Simulation summary

rev-vdW-DF2 run on reaction MoHCp(CO)3* → MoCp(CO)3* + H* on Mo(110) precovered with 11.4 O per nm², lateral cell area: 1.75 nm² (remark: the layer has a lower arrangement that the search missed) finished: breaking Mo-H bond distance at the TS = 3.38 Å, ν‡ (magnitude of the imaginary frequency, fixed slab) = 386 cm⁻¹, net QTAIM charge on the adsorbate in the transition state = -1.38 e, ZPE correction to Ea,fwd = 0.00 eV